Formula; Space group; Theory; Result
CsNbWO6; Cc; r²SCAN; "crystal density 5.92 g/cc; energy relative to competing phases -33 meV atom⁻¹; atomization energy per atom 6.22 eV per atom"
AgAlGe₂As₄; I-4; r²SCAN; "crystal density 5.13 g/cc; energy relative to competing phases 64 meV atom⁻¹; atomization energy per atom 3.34 eV per atom"
ordered Cd₀.₅Zn₀.₅Se; I-42d; r2SCAN+rVV10; formation energy -0.77 eV per atom
ordered Mg₀.₅Zn₀.₅O(120) surface; Pna2₁; r²SCAN; specific surface energy 1.30 J m⁻²